| Crystal | Symmetry | System | Functional | Remark | Result |
|---|---|---|---|---|---|
| alpha-Al2O3 | R-3c | vacancy of Al, net spin 3 μB at charge +2 and 2 μB at charge +1 | HISS | the same atoms are lower as another defect; this method missed its lab check | E(+/2+) - E$_{VBM}$ 1.23 eV; E$_{CBM}$ - E(+/2+) 8.22 eV |
| zircon-type hafnium orthosilicate | - | titanium replacing hafnium, lowest-energy structure taken separately for each charge | HSE06 hybrid DFT | not checked against measurements | E(2-/-) - E$_{VBM}$ 6.37 eV; dε(-1/-2)/dP, referenced to the VBM 46 meV/GPa; pressure coefficient of the depth of the (-1/-2) charge transition level below the conduction band edge -22 meV/GPa |